{"compound": "Li2Te(110)/NdRhO3(001) interface", "method": "r2SCAN+rVV10", "work per unit area to separate the interface into two free surfaces [J/m2]": 1.34, "minimum interfacial distance [Å]": 1.80, "interface dipole Δ [eV]": -0.14}
{"compound": "K(110) on SiC(10−10) (4H structure)", "method": "r2SCAN+rVV10", "remark": "this method failed its lab check", "reversible work per unit area to separate the interface into two free surfaces [J/m2]": 1.13, "W_adh (upper limit 2 × metal surface energy) [J/m2]": 0.26, "Young–Dupré contact angle [°]": 0}
{"compound": "Fm-3m Co(100) on P4/nmm Ba2OTe(001)", "method": "r2SCAN+rVV10", "remark": "this method failed a lab check: work of separation", "work per unit area to separate the interface into two free surfaces [J/m2]": 0.83}
{"compound": "P21/c ZrO2(11-1) on P4/ncc Sr3SiO5(101)", "method": "r2SCAN+rVV10", "work per unit area to separate the interface into two free surfaces [J/m2]": 2.05, "minimum interfacial distance [Å]": 1.99, "interface dipole Δ [eV]": 1.79}
{"compound": "La(001) coating on B-ended ScB2(11−21) (aluminium diboride structure)", "method": "r2SCAN+rVV10", "reversible work per unit area to separate the interface into two free surfaces [J/m2]": 3.46, "W_adh (upper limit 2 × metal surface energy) [J/m2]": 1.68, "Young–Dupré contact angle [°]": 0, "metal–substrate distance [Å]": 1.74}
{"compound": "NbSe2(0001)/Pt2Si(101) interface", "method": "r2SCAN+rVV10", "work per unit area to separate the interface into two free surfaces [J/m2]": 1.09, "minimum interfacial distance [Å]": 2.58, "contact potential difference Φ(film) − Φ(substrate) [eV]": 0.75}
{"compound": "Sr3SnO(100)/ScAs(100) interface", "method": "r2SCAN+rVV10", "work per unit area to separate the interface into two free surfaces [J/m2]": 1.20, "minimum interfacial distance [Å]": 3.11, "contact potential difference Φ(film) − Φ(substrate) [eV]": -1.39}
{"compound": "P21/c HfO2(11-1) on F-43m CdTe(100)", "method": "r2SCAN+rVV10", "work per unit area to separate the interface into two free surfaces [J/m2]": 0.47, "minimum interfacial distance [Å]": 2.36, "interface dipole Δ [eV]": -0.50}
{"compound": "Pm-3m YZn(100) on P21/m Ir4Si5(001)", "method": "r2SCAN+rVV10", "work per unit area to separate the interface into two free surfaces [J/m2]": 3.31, "minimum interfacial distance [Å]": 2.72, "contact potential difference Φ(film) − Φ(substrate) [eV]": -1.21}
{"compound": "Al(100)/FeGa3(001) interface", "method": "r2SCAN+rVV10", "remark": "this method failed a lab check: work of separation", "work per unit area to separate the interface into two free surfaces [J/m2]": 2.20}
{"compound": "MgAl2Se4(0001)/Sr3P4(010) interface", "method": "r2SCAN+rVV10", "work per unit area to separate the interface into two free surfaces [J/m2]": 0.26, "minimum interfacial distance [Å]": 3.24, "interface dipole Δ [eV]": 0.13}
{"compound": "Fm-3m Co2MnSn(110) on Fd-3m La2Hf2O7(110)", "method": "r2SCAN+rVV10", "remark": "this method failed a lab check: work of separation", "work per unit area to separate the interface into two free surfaces [J/m2]": 0.80}